Calculated properties

Calculations on a P atom (bonded to 3 H, and to Hf of the surface) of intact adsorbed PH3 on bare monoclinic HfO2(001) (coverage 0.95 per nm²) with r2SCAN+rVV10 (remark: the surface is metastable, as it has a lower form) yield a d_min(P–H) of 1.40 angstrom, a longest P–H bond length of 1.41 angstrom, a bond length between adsorbate P and surface Hf of 2.83 angstrom and a Δz above the uppermost heavy atom of the adsorbate-free surface of 1.6 angstrom.